First-principles data

HSE06 predicts that Fr2NaAcF6 (Fm-3m) has a calculated least direct gap of 8.00 eV, a calculated band gap with spin-orbit coupling of 7.48 eV and a calculated least direct gap with spin-orbit coupling of 7.64 eV.
HSE06 gives the potassium chromium oxide KCr₃O₈ (#12) a calculated least direct gap of 3.25 eV.